DFT results

crystal	case	method	remark	result
bulk SiGe (F-43m) in which 1.56% of the germanium sites are occupied by selenium (impurity density 3.7×10²⁰ cm⁻³)	ordered alloy, periodic array of neutral dopants, at the undoped r2SCAN lattice, no spin-orbit coupling	TASK on r²SCAN geometries	not checked against measurements; its carriers are neither clearly free nor bound	theoretical ⟨E⟩ − E_v of the impurity band in the bandgap 0.93 eV; theoretical bottom of the impurity band in the band gap, measured from the valence band maximum 0.57 eV; theoretical top of the impurity band in the band gap, measured from the valence band maximum 1.04 eV; occupancy of the in-gap impurity band 98 %; Se-projected weight of the in-gap impurity band 14 %; projection of the in-gap impurity band onto the atoms adjacent to Se 37 %
SiGe (space group F-43m) doped with Se to 1.5×10²¹ cm⁻³ (6.25% substitution of Ge)	ordered alloy, periodic array of neutral dopants, at the undoped r2SCAN lattice, no spin-orbit coupling	r2SCAN	not checked against measurements; its carriers are neither clearly free nor bound	theoretical ⟨E⟩ − E_v of the impurity band in the bandgap 0.86 eV; theoretical bottom of the impurity band in the band gap, measured from the valence band maximum 0.34 eV; theoretical top of the impurity band in the band gap, measured from the valence band maximum 1.08 eV; occupancy of the in-gap impurity band 97 %; Se-projected weight of the in-gap impurity band 14 %; projection of the in-gap impurity band onto the atoms adjacent to Se 37 %
heavily doped β-Ga2O3 (C2/m) in which B occupies 1.67% of the Ga positions (N_B = 6.3×10²⁰ cm⁻³)	periodic array of neutral dopants, site beside 4 O, at the undoped r2SCAN lattice, site symmetry m, no spin-orbit coupling	LAK on r²SCAN geometries	not checked against measurements; another form is close in energy, and other methods may prefer it	theoretical ⟨E⟩ − E_v of the impurity band in the bandgap 0.16 eV; theoretical bottom of the impurity band in the band gap, measured from the valence band maximum 0.14 eV; theoretical top of the impurity band in the band gap, measured from the valence band maximum 0.17 eV; occupancy of the in-gap impurity band 100 %; B-projected weight of the in-gap impurity band 0.0 %; projection of the in-gap impurity band onto the atoms adjacent to B 55 %
Sn-doped MgZnO2 (Pmc2₁) with 3.12% of the Zn sites replaced by Sn (6.6×10²⁰ cm⁻³)	ordered alloy, periodic array of neutral dopants, at the undoped r2SCAN lattice, no spin-orbit coupling	LAK on r²SCAN geometries	not checked against measurements	theoretical ⟨E⟩ − E_v of the impurity band in the bandgap 1.97 eV; theoretical bottom of the impurity band in the band gap, measured from the valence band maximum 1.84 eV; theoretical top of the impurity band in the band gap, measured from the valence band maximum 2.00 eV; occupancy of the in-gap impurity band 100 %; Sn-projected weight of the in-gap impurity band 29 %; projection of the in-gap impurity band onto the atoms adjacent to Sn 53 %